DFT results

formula & symmetry & system & measured & theory & remark & result \\
\hline
Cr3N2 & - & (0001) film, about 7 Å thick, with C for the outermost N & - & BLYP & - & WF 5.65 eV \\
Mg3Y2Lu2Co2 & P2/m & - & - & PET-OMat-S (machine-learned potential) & - & G$_H$ 24.22 GPa; isotropic Young's modulus in the Voigt–Reuss–Hill (VRH) scheme 61.64 GPa; highest zone-center phonon frequency of the computed cell 249.2 cm-1; formation energy referenced to the P2/m phases of Mg$_3$Y$_4$Co$_2$ and Mg$_3$Lu$_4$Co$_2$ 9.709 meV/atom; isotropic Poisson ratio (VRH) 0.273; longitudinal wave speed c$_L$ in a polycrystal 3.694 km s⁻¹ \\
YRh2Zn4 & P42/mnm & - & - & PET-OMat-S (machine-learned potential) & - & incompressibility 105 GPa \\
C15 NbCo2 & Fd-3m & Ca substituting for Nb, 1 in 8 & - & r²SCAN & - & lattice parameter a 6.717 Å; average bond length at the dopant site (16 nearest neighbors) 2.892 Å; change in cell volume per atom 1.933 % \\
hexagonal intermetallic YCu$_4$Ga$_6$ & P$\bar{6}$m2, #187 & - & - & HSE12s & - & DOS within ~0.4 eV of E$_F$ 0.284 states/eV per atom \\
Z phase (CrNNb) & - & In-for-Cr substitution (In$_{\mathrm{Cr}}$), 1 in 8 & - & r²SCAN & - & lattice parameter a 3.031 Å; unit-cell parameter c 7.468 Å; avg. dopant–NN distance 2.360 Å; change in cell volume per atom 3.017 % \\
orthorhombic Ga$_2$SeTe & Pnma, #62 & two-dimensional crystal, 2 layers & - & TASK & doubtful: the cells may be in different spin or electronic states, so their differences needn't come from the stated change & electron band mass 0.29 m₀ \\
1T-platinum diselenide & P$\bar{3}$m1, #164 & - & a = 3.724, c = 5.062 Å (trigonal, C6) & r²SCAN+D3(BJ) & - & lattice parameter a 3.731 Å; unit-cell parameter c 5.213 Å \\